When tetragonal Sr3Sc2O5Cl2 (I4/mmm, No. 139) is calculated with DFT-r2SCAN, the ΔH_f is -3.37 eV per atom.